First-principles data

Formula & Case & Method & Remark & 0 K thermochemical threshold energy [eV] \\
\hline
formation of the CHF2CF2⁺/CF3⁻ ion pair in electron collisions with free CF3CF2CHF2 molecules & parent molecule: 1,1,1,2,2,3,3-heptafluoropropane & B2GP-PLYP-D3(BJ)//ωB97X-D3(BJ) & not checked against measurements & 11.13 \\